{"compound": "FeCoO4", "space_group": "P2/m", "system": "sheet, 2 layers", "method": "r2SCAN+rVV10", "work function [eV]": 7.72}